Calculated properties

SrPdZnGa (space group R3m, No. 160)
functional: HSE06
calculated E_gap: 0.00 eV

TaNb3 (space group P4/nmm, No. 129)
functional: PBEsol
calculated E_gap: 0.00 eV

Na2HgSe2 (space group I4/mmm, No. 139), +1.6% biaxial strain in the (001) plane
functional: evGW0@PBEsol
calculated E_gap: 2.78 eV

rhombohedral KNbO3 (space group R3m)
functional: mBJ
calculated E_gap: 3.09 eV